{"formula": "α-cristobalite SiO2(101) slab terminated by 2.4 OSiMe3 per nm² and 2.4 OH per nm²", "case": "one impact of a neutral 25 eV Ar atom, incident along the normal, on a line that passes 1.79 Å from H 0.4 Å above the top and 1.19 Å from H 0.1 Å below the top, slab at 0 K, depths below the host's highest atom, negative above it", "xc": "r²SCAN molecular dynamics", "remark": "one trajectory, not a mean", "projectile depth after 38.1 fs [Å]": 0.80, "projectile depth after 44.5 fs [Å]": 1.43, "projectile depth after 61.5 fs [Å]": 2.79, "projectile depth after 83.7 fs [Å]": 2.90, "projectile depth after 158.7 fs [Å]": 1.22, "projectile depth after 259.2 fs [Å]": -0.60}
{"formula": "W(110) with no preadsorbed species", "case": "band of the bend of CH bonded to two C and W (mixed with the C-C stretch of CH bonded to two C and W; bend of CH bonded to two C and two W; the 3rd highest in wavenumber of 7 such; one mode per cell) at the reacting site after the step aniline → NHPh* + H* (aniline dissociates at a bond to H), cell area 1.1 nm²", "xc": "rev-vdW-DF2", "remark": "not checked against measurements; the product may have lower forms", "out-of-plane IR intensity per cell [km/mol]": 0.1}
{"formula": "surface-hydroxylated α-Al2O3(0001) with bridge-bonded OH at an areal density of 15.3 nm⁻²", "case": "band of the O-H stretch of OH bonded to two Al (one mode per cell) at the reacting site after the step O-H* + O-Hf(OH)3* → (O)2Hf(OH)2* + H2O (earlier: HfCl4 binds at O-H and loses Cl as HCl, then H2O replaces the grafted group's Cl with OH, releasing HCl (three times)), cell area 1.4 nm²", "xc": "rev-vdW-DF2", "remark": "the product may have lower forms", "mean internuclear distance r of the bonds taking part in the stretch [Å]": 0.973}
{"formula": "reaction Al(dmap)I2* → AlI2* + dmap* on Al/Cu-terminated η2-CuAl(001) (axes b < c < a)", "case": "dmap: 1-dimethylamino-2-propoxide", "xc": "harmonic transition-state theory on rev-vdW-DF2", "remark": "this method missed its lab check on barriers", "200 °C forward rate constant, log10(k/s⁻¹)": 4.7, "300 °C forward rate constant, log10(k/s⁻¹)": 6.3, "400 °C forward rate constant, log10(k/s⁻¹)": 7.3, "300 °C reverse rate constant per site at unit coverages, log10(k/s⁻¹)": 8.4, "reactive sticking coefficient at 300 °C (log10)": 0.0}
{"formula": "bare (110)-oriented tantalum surface", "case": "ordered monolayer of the carboxylic acid C13H23F3O2 (R-COOH → RCOO* + ½ H2, R = 12,12,12-trifluorododecyl), 3.72 molecules/nm², 2 per cell", "xc": "r²SCAN+rVV10 on rev-vdW-DF2 geometries", "remark": "this kind of calculation missed its lab check; such changes were mostly too negative; a carboxylate has bent over, and binds through its carbon too", "work-function modification Δϕ due to the coating [eV]": -0.44}
{"formula": "amorphous phase of In-Ga-Zn-O with 1:2:1 cation stoichiometry", "case": "pristine structure", "xc": "HSE06 on r²SCAN geometries", "remark": "such values missed their lab check, which had only other elements; a learned potential made the glass", "mean absolute ¹¹⁵In quadrupolar coupling constant C_Q averaged over 8 quenched samples [MHz]": 223, "average absolute indium-115 quadrupole coupling constant C_Q (smallest of 8 quenched samples) [MHz]": 205, "average magnitude of the ¹¹⁵In quadrupole coupling constant C_Q, highest of 8 melt-quenched structures [MHz]": 252, "1σ variation of the mean ¹¹⁵In C_Q magnitude across 8 quenched samples [MHz]": 17}
{"formula": "amorphous Ga-Zn mixed oxide with a molar Ga-to-Zn ratio of 1:1", "case": "Ga atom (with a share of the trapped electrons; neighbours O at 1.90, 1.91 and 1.91 Å; nearest metal Ga at 2.54 Å; 1.88 Å from the defect) at an O vacancy (charge 0; the missing O was bonded to 3 Ga; nearest metals Ga at 1.5 Å, Ga at 1.9 Å, Ga at 2.1 Å, Zn at 3.2 Å and Zn at 3.6 Å)", "xc": "LAK on r²SCAN geometries", "remark": "such values missed their lab check; a learned potential made the glass; includes a lasting rearrangement of the glass", "⁷¹Ga NMR quadrupolar coupling parameter C_Q [MHz]": -24.1, "EFG asymmetry parameter η": 0.46}
{"formula": "gaseous TiI2", "case": "name: titanium diiodide", "xc": "binary-encounter-Bethe (BEB) theory on Hartree-Fock orbitals with an ωB97M-V threshold", "remark": "not checked against measurements", "electron-impact total ionization cross section (TICS) at 10 eV [Å²]": 0.145, "electron-impact total ionization cross section (TICS) at 12 eV [Å²]": 1.79, "electron-impact total ionization cross section (TICS) at 15 eV [Å²]": 4.82, "electron-impact total ionization cross section (TICS) at 20 eV [Å²]": 8.50, "electron-impact total ionization cross section (TICS) at 30 eV [Å²]": 12.3, "electron-impact total ionization cross section (TICS) at 50 eV [Å²]": 14.2}
{"formula": "elementary step chd* → cyclo[CH2CHCHCHCHCH]* + H* on Ru(0001) with coadsorbed CH3 at 5.9 per nm²", "case": "1.02 nm² cell, chd: 1,3-cyclohexadiene", "xc": "harmonic transition-state theory on RPBE//rev-vdW-DF2", "remark": "any barrier to entering the layer is left out; may be too fast, as any rise to the separated fragments isn't counted", "log10 of the reactive sticking probability at 300 °C, assuming no blocking by the layer": -15.6}
{"formula": "Ga7AlAs8", "sg": "F-43m, cubic", "case": "strontium atom occupying a gallium lattice site (SrGa), ordered alloy, 24g site, 4 As neighbours at a mean 2.46 Å", "xc": "DD-RSH-CAM", "remark": "may be too deep; unreliable, as a larger cell changes the relaxation energy greatly; this method missed its lab check on levels", "lattice reorganization energy λ (e⁻ capture, initial q = 0) [eV]": 0.27, "mean phonon energy ħω for electron capture at q = 0 [meV]": 16}
{"formula": "Pca2_1 ZrO2 (111) slab in vacuum (6 cation layers)", "case": "polarization axis c, 1×2 in-plane supercell with 2 H⁺ bound to the negatively poled face and 2 OH⁻ to the positively poled face, 1 Si replacing Zr per 92 Å² in the latter's outermost cation layer", "xc": "r²SCAN+rVV10", "remark": "not checked against measurements; includes a lasting rearrangement of the host", "Si dopant formation energy with α-cristobalite as the source and m-ZrO2 as the sink [eV per Si]": 0.424}
{"formula": "polar orthorhombic hafnium oxide", "sg": "Pca2_1, orthorhombic", "case": "lanthanum-yttrium pair (LaHf–YHf), charge -1, spin 1/2, about C1 symmetry, nucleus: Y with 7 O at 2.14 to 2.40 Å, part of the defect, 2.23 Å from the atom with the most spin", "xc": "hybrid DFT (HSE06)", "remark": "this charge is never the stable one; the electron may be partly the host's own", "spin density integrated over the atom's Voronoi cell [electrons]": -0.006, "PAW-sphere s spin population of the atom [electrons]": -0.002, "atomic p spin population ρp (PAW sphere) [electrons]": -0.004, "d-orbital spin population in the atom's PAW sphere [electrons]": -0.007, "f-electron spin density integrated over the atomic PAW sphere [electrons]": 0.002}
{"formula": "SnSSe (S-Sn-Se from the top) on SnSe2 in the AbC AbC stacking", "case": "stacking written from the bottom layer up, anion sites capitalized, lattice mismatch fully accommodated by strain", "xc": "r²SCAN+rVV10", "remark": "not checked against measurements", "top of the valence band at 0.24 of the distance from Γ to M referred to the vacuum level above [eV]": -6.529, "layer 1 character of the valence-band maximum (bottom layer = 1) [%]": 96, "layer 2 character of the valence-band maximum (bottom layer = 1) [%]": 4, "conduction band edge at M with respect to the vacuum level above the slab [eV]": -5.513, "proportion of the conduction-band-edge state localised in layer 1 from the bottom [%]": 60, "proportion of the conduction-band-edge state localised in layer 2 from the bottom [%]": 40}
{"formula": "aqueous SiH(OH)2-SiH3 + H3O⁺ reaction (acid hydrolysis of the Si–Si bond in a cluster model of silicon)", "case": "3 additional explicit waters, etchant concentration 1 mol/L, associative mechanism, alternative to the lowest-energy path located", "xc": "ωB97M-V/C-PCM//B3LYP-D4", "remark": "this method missed its lab check; probably too high, as the hydronium must stay beside the bond", "Gibbs energy of activation at 25 °C taken as the largest increase from the reactants or any preceding minimum [kJ mol⁻¹]": 172.6}
{"formula": "gas-phase dissociative electron attachment e⁻ + NbCl4(NHtBu) → NbCl4 + NHtBu⁻", "xc": "ωB97M-V//ωB97X-D3(BJ)", "remark": "not checked against measurements", "thermodynamic threshold (T = 0 K) [eV]": 1.82}
{"formula": "F absorbed interstitially just under the Sc-terminated ScSi(010) surface", "case": "axes c < a < b, the most weakly bound atom of an adsorbed layer of 5.2 F atoms/nm² (3 per cell), with the others left on the surface, most stable site 2.15 to 4.3 Å deep", "xc": "BEEF-vdW on rescaled rev-vdW-DF2 geometries", "remark": "the same calculation in rev-vdW-DF2 missed its lab check on pure metals", "energy with respect to surface-adsorbed F [eV]": 1.40}
{"formula": "HfZrO4 (HZO)", "sg": "Pc, monoclinic", "case": "strontium atom occupying a hafnium lattice site (SrHf), polar orthorhombic phase, Hf and Zr in alternate (001) planes, charge -1, spin 1/2, about C1 symmetry, nucleus: Hf with 7 O at 2.04 to 2.25 Å, 3.15 Å from the atom with the most spin", "xc": "DD-PBE0 on HSE06 geometries", "remark": "this charge is never the stable one; the isotropic part lacks core polarization", "isotropic hyperfine coupling constant of ¹⁷⁷Hf [MHz]": -6.01, "axial part (A∥ − A_iso)/2 of the ¹⁷⁷Hf hyperfine tensor [MHz]": -0.26}
{"formula": "parallel-plate capacitor of wurtzite-type Al0.67Sc0.33N(0001) with both Mo(110) plates grounded", "case": "8 cation planes thick, ordered alloy with zigzag chains of the rarer cation, bcc Mo strained to fit the film, abrupt single-domain model, with Sc in place of all the outermost cations at its top interface, polarized away from the top interface", "xc": "TASK on r²SCAN+rVV10 geometries", "remark": "not checked against measurements; carriers spilled into the film in r2SCAN+rVV10, so barriers and fields reflect a pinned band edge, not the interface", "ΔΦBn (top interface, vs. stoichiometric interface) [eV]": -1.79}
{"formula": "Al diffusion along the Σ5 (001) twist grain boundary in fcc Cu", "xc": "DFT (PBEsol)", "remark": "the same calculation in r2SCAN missed its lab check", "Ea along [310], with any defect formation energy included [eV]": 0.94}
{"formula": "TaN (tantalum nitride)", "sg": "P-62m, hexagonal", "case": "iron atom occupying a tantalum lattice site (FeTa), lowest-energy inequivalent site, rich limits bounded by the elemental phases or spontaneous vacancy formation, competing compounds not considered", "xc": "RPBE on r²SCAN geometries", "remark": "not checked against measurements; may not be converged with the cell's size", "Fe impurity formation energy in the Ta-rich limit, referenced to bulk Fe [eV]": 2.27, "Fe impurity formation energy in the N-rich limit, referenced to bulk Fe [eV]": 0.30}
{"formula": "3C-SiC:Se (F-43m, [Se] = 3.0×10²¹ cm⁻³, 6.25% of C sites)", "case": "neutral dopants arranged periodically, fixed undoped r2SCAN cell, without spin-orbit interaction", "xc": "DFT (r2SCAN)", "remark": "not checked against measurements", "VBM shift upon doping, with host-core alignment [eV]": -0.146, "Bloch character retained by the valence band edge [%]": 97, "projection of the VBM state onto Se [%]": 8.0, "shift of the conduction band minimum on doping, referenced to the host atomic cores [eV]": -0.329, "unfolded spectral weight of the conduction band minimum [%]": 98, "CBM weight on Se [%]": 4.4}
{"formula": "amorphous-phase Al3O3N", "case": "reaction Al-O + HBr → Al-Br + H-O of one molecule with one Al-O bond, cleavage of one typical 1.84 Å bond between the attacked Al (bonded to 4 O, 1 N) and O (bonded to 3 Al, at 95° and 122° to the cleaved bond)", "xc": "r²SCAN+rVV10", "remark": "a learned potential made the glass; the attacked bond doesn't fully break", "calculated supercell bandgap at the Γ point in the transition state [eV]": 3.62, "calculated Γ-point band gap of the product supercell [eV]": 3.38}
{"formula": "monoclinic zirconia", "sg": "P2_1/c, monoclinic", "case": "titanium-fluorine pair (Ti(Zr)–F(i)), most stable configuration of each charge state", "xc": "hybrid DFT (HSE06)", "remark": "the supercell may bias an open shell's anisotropy; not checked against measurements", "formation energy shift per percent of tensile biaxial (001) strain, q = -2, at EF = EV [meV/%]": -29, "∂E_form/∂ε for [100] uniaxial loading with free lateral relaxation, tensile strain positive, charge -2, Fermi energy at the VBM [meV/%]": -14}
{"formula": "wurtzite GaN", "sg": "P63mc", "case": "Mg on Ga's site next to Mn on Ga's site, charge +1, spin 1, about Cs symmetry, nucleus: N with 1 Mn at 1.76 Å, 2 Ga at 2.02 Å and 1 Mg at 2.14 Å, 1.76 Å from the atom with the most spin", "xc": "PBEsol on HSE06 geometries", "remark": "the sign means little, as η is near 1", "CQ(¹⁴N) [MHz]": 0.93}